{"compound": "SiO2 (amorphous, dried, strained and exposed Si, free OH: 1.4/nm²)", "system": "C atom (in C4H8O; bonded to 2 H and 2 C; one of 2 alike) of reacted butanal (inserted into a surface Si-O bond), coverage 0.69 per nm²", "method": "HSE06 ΔSCF on r2SCAN+rVV10 geometries", "remark": "its lab check passed, but had no case like this; one small patch, and a learned potential made the glass; the surface is metastable, as it has a lower form; other products may be lower", "EB(C 1s) (adsorbate-free surface E_vac = 0, calibrated to one experimental line) [eV]": 290.33}
{"compound": "SnO2 (space group P42/mnm) with 2.08% of the Sn atoms replaced by Ta (5.7×10²⁰ cm⁻³)", "system": "periodic array of neutral dopants, at the undoped r2SCAN lattice, no spin-orbit coupling", "method": "LAK on r2SCAN geometries", "remark": "not checked against measurements", "Fermi level position above the conduction band edge of the undoped host in the rigid-band approximation (RBA) at the same electron count [eV]": 0.861, "Fermi-level density of states N(EF) for the same number of electrons in rigid host bands [per eV per cm³]": 1.2e+21}
{"compound": "Rh2As", "space_group": "Fm-3m", "method": "r2SCAN+SOC", "remark": "not checked against measurements", "product of bulk resistivity and electron mean free path, ρ₀λ, for constant mean free path [×10⁻¹⁶ Ω m²]": 10.4}
{"compound": "capacitor at V = 0 (film: wurtzite Al0.67Sc0.33N (0001), both electrodes: CoSi2 (111) with Si termination)", "system": "8 cation planes thick, ordered alloy with zigzag chains of the rarer cation, fluorite-type CoSi2 strained to fit the film, abrupt single-domain model", "method": "RPBE on r2SCAN+rVV10 geometries", "remark": "the same calculation in r2SCAN+rVV10 missed its lab check; an electrode reconstructed; includes any change in the interface's bonding", "n-type SBH difference between polarization states (away from minus toward the electrode) [eV]": -0.16}
{"compound": "Al (aluminum)", "space_group": "Fm-3m, #225", "system": "Cu-S pair (Cu on Al's site and S off-centre on a vacant Al site), 108-site supercell, 4.10 Å apart, on lattice sites 4.88 Å apart, sharing 2 host neighbours, S beside 3 Al", "method": "PBEsol on rescaled r2SCAN geometries", "remark": "the same calculation in r2SCAN missed its lab check on indium's pairs in Cu and Ag; takes r2SCAN's k-mesh correction, which is too large for this functional; may include binding to the vacancy beside S; may not be converged with the k-mesh", "binding energy of the complex (positive if association is favoured) [eV]": 0.053}
{"compound": "amorphous InGaZnO_x (In/Ga/Zn molar ratio 1/1/2)", "system": "Zn atom (with a share of the trapped electrons; neighbours O at 1.95, 2.03 and 2.03 Å; nearest metal Zn at 2.40 Å; 1.72 Å from the defect) at an O vacancy (charge 0; the missing O was bonded to 1 In, 1 Ga and 2 Zn; nearest metals Zn at 1.6 Å, Zn at 1.7 Å, In at 2.1 Å, Ga at 2.9 Å and Ga at 3.7 Å)", "method": "LAK ΔSCF on r2SCAN geometries", "remark": "not checked against measurements; a learned potential made the glass; includes a lasting rearrangement of the glass", "Zn 2p BE shift vs. mean Zn BE of the defect-free film [eV]": -0.44}
{"compound": "gas-phase dissociative electron attachment e⁻ + Ge(OH)(Me-amd) → Ge(OH) + Me-amd⁻", "system": "Me-amd: N,N'-dimethylacetamidinato", "method": "PBE0-D3(BJ)//ωB97X-D3(BJ)", "remark": "not checked against measurements", "thermochemical threshold at 0 K [eV]": 2.03}
{"compound": "reaction CHNH(a) → HCN(a) + H(a) on RhSi(011) in the MnP structure with Si termination (axes b < a < c)", "method": "RPBE//rev-vdW-DF2", "remark": "not checked against measurements", "surface reaction energy ΔE, each adsorbate in its own cell [eV]": 0.51}
{"compound": "N2 on fluorinated m-ZrO2(-111), surface F density 18.0 × 10¹⁴ cm⁻²", "system": "coverage 0.75 per nm², intact", "method": "RPBE-D3//r2SCAN+rVV10", "remark": "not checked against measurements; the surface is metastable, as it has a lower form", "adsorbate binding energy Eb (more negative = stronger binding) [eV]": -0.06}
{"compound": "amorphous Al2O3 surface at a coverage of 7.2 OH per nm²", "system": "N atom (in C10H31N5Ta; bonded to 2 C and Ta; one of 4 alike) of reacted Ta(NMe2)5 (turned into C10H31N5Ta (with H from the slab, on O)), coverage 0.45 per nm²", "method": "r2SCAN ΔSCF on r2SCAN+rVV10 geometries", "remark": "not checked against measurements; one small patch, and a learned potential made the glass; the surface is metastable, as it has a lower form; other products may be lower", "core-level N 1s binding-energy shift (relative to N bonded to 2 C and Ta in gaseous Ta(NMe2)5, the mean over its unlike such atoms) [eV]": 0.05, "initial-state part of the N 1s shift (relative to N bonded to 2 C and Ta in gaseous Ta(NMe2)5, the mean over its unlike such atoms) [eV]": 0.71, "final-state (screening) part of the N 1s shift (relative to N bonded to 2 C and Ta in gaseous Ta(NMe2)5, the mean over its unlike such atoms) [eV]": -0.66}
{"compound": "ferroelectric LiNbO3", "space_group": "R3c", "system": "Ga on Li's site", "method": "DD-RSH-CAM", "r_min(Ga–O), charge state q = +2 [Å]": 1.96, "off-center displacement of Ga (charge state +2) [Å]": 0.11, "r_min(Ga–O), charge state q = +1 [Å]": 1.95, "off-center displacement of Ga (charge state +1) [Å]": 0.13}
{"compound": "amorphous Si3N4 with 4.3×10¹⁴ cm⁻² NH2 and 4.3×10¹⁴ cm⁻² NH", "system": "MoOF4 adsorbed on a full inhibitor layer of acetic acid (bound by AcOH + NH2* → C2H3O2* + NH3; 4.3 per nm²), less one molecule per cell,, 1.16 nm² cell", "method": "transition-state theory on optB88-vdW//r2SCAN+rVV10", "remark": "not checked against measurements; one patch of a glass that a learned potential made; the slab has a lower form; with estimated vibrations", "Arrhenius activation energy of molecular desorption at 400 °C [eV]": 1.22, "log10 of the rate coefficient for molecular desorption in s⁻¹ at 250 °C": 5.2, "log10 of the rate coefficient for molecular desorption in s⁻¹ at 400 °C": 7.9, "log10 of the rate coefficient for molecular desorption in s⁻¹ at 550 °C": 9.5}
{"compound": "gas-phase dissociative ionization e⁻ + SiMe(NH2)3 → Si(NH2)3⁺ + CH3 + 2 e⁻", "method": "r2SCAN-D4//ωB97X-D3(BJ)", "remark": "not checked against measurements", "thermochemical threshold at 0 K [eV]": 9.13}
{"compound": "cubic SiC (3C, F-43m) with 6.25% of the silicon atoms replaced by tellurium (3.0×10²¹ cm⁻³)", "system": "periodic array of neutral dopants, at the undoped r2SCAN lattice, no spin-orbit coupling", "method": "TASK on r2SCAN geometries", "remark": "not checked against measurements", "Fermi level position above the conduction band edge of the undoped host in the rigid-band approximation (RBA) at the same electron count [eV]": 1.512, "Fermi-level density of states N(EF) for the same number of electrons in rigid host bands [per eV per cm³]": 7.5e+21}
{"compound": "conversion of Ir(acac)3 adsorbed on Ir(111) to surface-bound Ir(CH3C(O)CC(CH3)O)(acac)2 plus one hydrogen adatom", "system": "acac: acetylacetonate", "method": "harmonic transition-state theory on RPBE//rev-vdW-DF2", "log10 of the reverse rate constant in s⁻¹ at 300 °C, per site at unit coverages": 9.3, "log10 of the fraction of gas-phase collisions with the surface that lead to reaction at 300 °C": -26.2}
{"compound": "amorphous In-Zn oxide (In:Zn = 1:3)", "system": "O atom (bonded to 1 In and 3 Zn; 2.82 Å from the defect) at interstitial H (charge -1; as a hydroxyl; nearest metals In at 2.4 Å, Zn at 2.5 Å, Zn at 2.6 Å, Zn at 2.8 Å and Zn at 2.9 Å)", "method": "HSE06 on r2SCAN geometries", "remark": "such values missed their lab check; a learned potential made the glass; it may ionize in a larger cell; metals trap two of the electrons, and in HSE06 such forms are almost never as stable as charge +1; includes a lasting rearrangement of the glass", "C_Q(¹⁷O) [MHz]": 1.37}